DFT results

| crystal | symmetry | method | remark | E<sub>mix</sub> (ref. LuPO<sub>4</sub> and LuVO<sub>4</sub>, both I41/amd) [meV per atom] |
|---|---|---|---|---|
| Lu<sub>2</sub>VPO<sub>8</sub> | #119 | WC | doubtful: it includes the strain energy of another functional's geometry | 6.788 |